| Compound | Space group | System | Method | Bader charge of Zr (ground state) [e] | Change in the Bader charge of Zr (from the perfect crystal) [e] |
|---|---|---|---|---|---|
| monoclinic ZrO2 | P21/c | Ti on Zr's site next to a vacancy of O, charge +2, on the O site with 3 Zr at 2.05 to 2.16 Å, atom: Zr with 6 O at 2.04 to 2.23 Å, 2.3 Å from the defect | r²SCAN | 2.64 | -0.02 |